| compound | space group | system | functional | remark | photoluminescence linewidth at 0 K for recombination of a valence-band hole with the defect in charge state +2 [eV] |
|---|---|---|---|---|---|
| monoclinic HfO2 | P2_1/c, monoclinic | complex formed by tungsten on the hafnium site and a vacant oxygen site, 3-coordinate O site, mean O–Hf bond length 2.08 Å, spin-only moments 1 μB (charge +3) and 2 μB (charge +2) | HSE06 | the spin is unsure; the pair isn't bound at some charges; the host also self-traps holes; such values missed their lab check | 0.53 |